| Formula | Space group | Method | Calculated bandgap energy [eV] |
|---|---|---|---|
| ZnAl2SnAs4 | I-42m | HSE06+D3 | 1.72 |